Computed values

r2SCAN+rVV10 run on Ti-doped antipolar orthorhombic Pbca ZrO2 with 12.5% of the cation sites occupied by Ti, clamped to the polar phase's (001) plane at -2% biaxial strain, in its own lowest orientation, one quasi-random Zr28Ti4O64 cell finished: effective coordination number of Ti = 6.3, mean Ti bond length = 2.041 Å, effective coordination number of Zr = 6.8, mean Zr bond length = 2.146 Å, effective coordination number of O = 3.4, mean O bond length = 2.126 Å
hybrid DFT (HSE06) run on interstitial O near the interface of amorphous Al2O3 on amorphous SiO2, 4.7 Å into the amorphous Al2O3 from interface 1, bonded to 2 Al + 1 O at charge +1, bonded to 3 Al at charge -2 (remark: one site in one model; the defect moves or rebonds away from this site; its depth differs with its charge) finished: net spin polarization N↑ − N↓ in charge state -2 = 0.00 μ_B, nearest-neighbor distance of the O atom, to Al, charge state -2 = 1.811 Å, IAO charge of the O atom, charge state -2 = -0.91 e